At the B3LYP-D3(BJ) energies with OrbMol vibrations in transition-state theory and a hole-coating simulation level, (Me2N)2GeH2 (T = 100 °C) shows a log10 of the slower surface's coated share of -8.18.
At the B3LYP-D3(BJ) energies with OrbMol vibrations in transition-state theory and a hole-coating simulation level, GeHMe(NMe2)2, 100 °C shows a log10 of the slower surface's coated share of -9.62.
At the B3LYP-D3(BJ) energies with OrbMol vibrations in transition-state theory and a hole-coating simulation level, SiH2(N1CCCCC1)2 (T = 100 °C) shows a log10 of the slower surface's coated share of -8.96.
At the B3LYP-D3(BJ) energies with OrbMol vibrations in transition-state theory and a hole-coating simulation level, tBu2Si(Me)OMe (200 °C) shows a log10 of the slower surface's coated share of -6.06.
At the B3LYP-D3(BJ) energies with OrbMol vibrations in transition-state theory and a hole-coating simulation level, GeH2(NMe2)2, 130 °C shows a log10 of the slower surface's coated share of -7.47.
At the B3LYP-D3(BJ) energies with OrbMol vibrations in transition-state theory and a hole-coating simulation level, MeSi(NMe2)3 at 350 °C shows a log10 of the slower surface's coated share of -7.84.
At the B3LYP-D3(BJ) energies with OrbMol vibrations in transition-state theory and a hole-coating simulation level, MeOBCl2 at a temperature of 150 °C shows a log10 of the slower surface's coated share of -4.62.
According to B3LYP-D3(BJ) energies with OrbMol vibrations in transition-state theory and a hole-coating simulation, GeMe3(OMe), 200 °C has a log10 of the slower surface's coated share of -6.39.